DFT results

Within PET-OMat-S (machine-learned potential), the (11-20) surface of PrTlTe2 (R-3m) (4.5 Å film) is found to have a surface energy per unit area of 0.3 J/m2.

Within r2SCAN+rVV10, a neutral O interstitial (Oᵢ) in NaO₂Br (P2₁/c, #14) (32-atom supercell, elemental reference states) is found to have a formation enthalpy of -0.3 eV.

Within PET-MAD-S 1.6 (machine-learned potential), the (100) surface plane of Al₂ScSi (I-4m2, #119) (7.7 Å thick film) is found to have a surface energy per unit area of 1.3 J/m2.

Within DFT (PBEsol), Al₂InBP₄ (R3m, #160) is found to have a calculated energy of the lowest unoccupied state relative to the highest occupied state of 0.100 eV.

Within PET-OMat-S (machine-learned potential), Cu substituting for Au (Cu_{Au}) in AuPd₂Cr (P4/mmm, #123) (sublattice concentration 1/8) is found to have a substitution energy of 0.2 eV.

Within DFT (r2SCAN), Y substituting for Sc (6-fold site) in Sc4ZnN3 (P63/mmc) (4.17% Y) is found to have a unit-cell parameter a of 3.205 Å, a c lattice constant of 24.70 Å, a ⟨d⟩ from the doped site to its 6 NNs of 2.348 Å and a change in average atomic volume of 1.107 %.

A neutral Ru vacancy (site 2 of 3) in Y2Ru3CoSi4 (P-4m2) (30-atom cell) was studied in BEEF-vdW, where its DOS within ~0.4 eV of EF equals 0.502 states/eV per atom.

A neutral B interstitial defect (Bᵢ) in Pt₃Nb (I4/mmm, #139) (36 atoms/cell) was studied in r2SCAN+SOC, where its DOS within ~0.4 eV of EF equals 0.537 states/eV per atom.

Within MS1, the (010) surface plane of Sr₆N₂OF₃ (C2/m, #12) (5.6 Å thick film) (remark: doubtful: the average over energy may be far from the value at the Fermi level itself, and can even change the other way) is found to have a DOS within ~0.2 eV of EF of 0.276 states/eV per atom.

Experiment gives LiN3 (C2/m) a formation enthalpy of 10.8 kJ/mol (298 K). lithium azide (LiN₃) (C2/m, #12) was studied in DFT (PBEsol), where its heat of formation equals -0.2 eV per atom.

Within hybrid DFT (HSE06), the (110) surface of MoO2 (Fm-3m) (8.7 Å film) is found to have an E_vac − E_VBM of 4.9 eV.

A neutral N interstitial defect (Nᵢ) in Ir₂CaBa₃O₉ (P-3m1, #164) (30 atoms/cell) was studied in DFT (PBEsol), where its DOS within ~0.4 eV of EF equals 0.467 states/eV per atom, its spin polarisation near the Fermi level equals -2.86 %, its net spin magnetisation per cell equals 5.037 μB and its highest spin moment of any atom equals 0.776 μB.

InZn₃Ca₄ (I4/mmm, #139) was studied in hybrid DFT (HSE06) (remark: doubtful: it includes the strain energy of another functional's geometry), where its heat of formation equals -0.3 eV per atom.

Within DFT (r2SCAN), the (001) surface plane of Co₂Fe (C2/m, #12) (15.8 Å thick film) (remark: doubtful: it includes the strain energy of another functional's geometry) is found to have a surface energy per unit area of 2.9 J/m2.

Experimentally, V2O3 (R-3c) has a formation enthalpy of -1230 kJ/mol (298 K). rhombohedral V₂O₃ was studied in DFT (r2SCAN), where its heat of formation equals -2.6 eV per atom.

Within HISS, Ge4Si11C (Cm) is found to have a DOS within ~0.4 eV of EF of 0.007 states/eV per atom.